First-principles data

At the PBEsol level, monoclinic Cd2Si2SbAs3 (C2) shows a direction-averaged hole mass m_h (harmonic mean) of 0.071 mₑ, an isotropic shear modulus μ (Hill approximation) of 29.46 GPa, a modulus of elasticity (Hill average) of 76.37 GPa, a frequency of the highest optical mode at Γ in the computed cell of 371.1 1/cm, a formation energy referenced to the I-42d phases of CdSiAs2 and CdSiSb2 of 13.20 meV atom⁻¹ and a Poisson's ratio (Voigt–Reuss–Hill average) of 0.296. According to r2SCAN, monoclinic Al4GaInAs6 (Cm) has a direction-averaged hole mass m_h (harmonic mean) of 0.222 mₑ.